Computed values

Compound; Symmetry; Case; Functional; Remark; Electron effective mass [mₑ]
Cs3AuGe4; Pmmn, No. 59; -1.5% [010] uniaxial strain, lateral dimensions fixed; r2SCAN; -; 0.69
ordered Zr0.5Ti0.5O2; I41md, No. 109; pressurized to 6 GPa; LDA+U; -; 1.01
C4H12Br4FeAs; F-43m, No. 216; pressurized to 3 GPa; HSEsol; doubtful; 2.55
ordered Sn0.25Si0.75Te2; C2, No. 5; -; N12; -; 0.49
B-tantalum pentoxide; -; -; r2SCAN; -; 1.98
C4H16Cl6N2Pt; Immm, No. 71; pressurized to 4 GPa; rVV10; -; 0.96
GeH3BCl5PPb; P21/m, No. 11; pressurized to 1 GPa; r2SCAN+rVV10; -; 1.05
C10H8Br2Cl2P2Pt; P-1, No. 2; -; r2SCAN+D3(BJ); doubtful; 1.10
RbPuCO5; P63/mmc, No. 194; -; PBEsol; doubtful; 4.72
C3H9ClPb; P21/m; at 4 GPa; optB88-vdW; -; 0.75
C2BiO3; C2/m; -; LDA; -; 2.17
Cs2AuH5; I4mm; -3% biaxial strain in the (001) plane; optB88-vdW; -; 0.65